Calculations on Gd2ScAlO6 (space group P4/mmm, tetragonal) with DFT-PBE yield a crystallographic density D_x of 6.787 g/cm^3, an average distance from each atom to its closest neighbor of 2.058 Å, a unit-cell parameter a of 3.916 Å, a c of 7.698 Å and a Gd-site bond length averaged over the 12 nearest neighbours of 2.754 Å.

Calculations on Sr2HfNbO6 (space group P4/mmm, tetragonal) with LAK yield an electronic density of states near the Fermi level (within about 0.2 eV) of 0.262 states/eV per atom.